DFT results

B1 CZr, Br at the C position, site fraction 1/16 / HSE06 / density of electronic states g(E) within roughly 0.4 eV on either side of the Fermi level: 0.177 states/eV per atom
AuPd2Si4 in R-3m, No. 166 / r²SCAN+SOC / density of electronic states g(E) within roughly 0.4 eV on either side of the Fermi level: 0.288 states/eV per atom
AgCu8In3 in Cm / MS0 / density of electronic states g(E) within roughly 0.4 eV on either side of the Fermi level: 0.365 states/eV per atom
Ga8InZn6 in R-3, No. 148 / HSE06 (remark: doubtful) / density of electronic states g(E) within roughly 0.4 eV on either side of the Fermi level: 0.315 states/eV per atom
CaLa3Te4 in P63/mmc, Se substituting for Te (next to 3 Ca and 3 La), 12.5% Se / r2SCAN / density of electronic states g(E) within roughly 0.4 eV on either side of the Fermi level: 0.566 states/eV per atom
MoTa6W5 in Immm, No. 71, neutral Ta monovacancy (next to 2 Mo and 6 W), calculated in a cell of 24 atoms / HSEsol / density of electronic states g(E) within roughly 0.4 eV on either side of the Fermi level: 0.694 states/eV per atom
Rh3SiY2 in P63/mmc, No. 194 / HSE06 / density of electronic states g(E) within roughly 0.4 eV on either side of the Fermi level: 0.404 states/eV per atom
Ag7Sn in Fm-3m, neutral Ag-on-Sn antisite, 32-atom cell / r²SCAN+SOC (remark: doubtful) / density of electronic states g(E) within roughly 0.4 eV on either side of the Fermi level: 0.252 states/eV per atom
MoP in P3m1, Fe substituting for Mo, 1 in 18 / HSE06 / density of electronic states g(E) within roughly 0.4 eV on either side of the Fermi level: 0.299 states/eV per atom / spin polarization ratio near the Fermi energy: -2.96 % / net spin magnetic moment per cell: 2 μ_B / maximum local spin moment: 2.899 μ_B
Co3GeNi3Si5 in Pmm2, No. 25 / revTPSS / density of electronic states g(E) within roughly 0.4 eV on either side of the Fermi level: 0.369 states/eV per atom / spin polarization ratio near the Fermi energy: -26.58 % / maximum local spin moment: 0.540 μ_B
La2Sn2Sr in P4/mbm, No. 127, In at the Sn position, site fraction 1/12 / vdW-DF-cx / density of electronic states g(E) within roughly 0.4 eV on either side of the Fermi level: 0.836 states/eV per atom
TiFeP in Pnma / r2SCAN / density of electronic states g(E) within roughly 0.4 eV on either side of the Fermi level: 0.664 states/eV per atom